First-principles data

* Co₂Ni₇PtPd₂ (I4mm, no. 107): PET-OMat-S (machine-learned potential) bulk modulus 191 GPa
* B1 NpS: SevenNet-l3i5 (machine-learned potential) bulk modulus 89 GPa
* Mg₃LaY₂Ir₃ (Amm2, no. 38): GGA-PBEsol bulk modulus 96 GPa
* AlIn3AsSb3 (Cm): MACE-MPA-0 (machine-learned potential) bulk modulus 45 GPa
* Ti₅Ru₃ (P4/mmm, no. 123): GGA-PBEsol bulk modulus 192 GPa
* Sr₄Cu₄BiSb₃ (Imm2, no. 44): r²SCAN bulk modulus 52 GPa
* Ca₂VIr₃ (P6₃/mmc, no. 194): PET-OMAD-S (machine-learned potential) bulk modulus 155 GPa
* Cd₂ZnSeTe₂ (I-4m2, no. 119): Stillinger-Weber (force field) bulk modulus 49 GPa
* BaIr₄Si₄ (I4/m, no. 87): SevenNet-l3i5 (machine-learned potential) bulk modulus 147 GPa
* Co₃Pt₃Ni₂ (Immm, no. 71): EAM (force field) bulk modulus 210 GPa
* YHOS (P21/m): GGA-PBEsol bulk modulus 74 GPa
* ZrMoN2 (P31m): PET-OMat-S+D3(BJ) (machine-learned potential) bulk modulus 275 GPa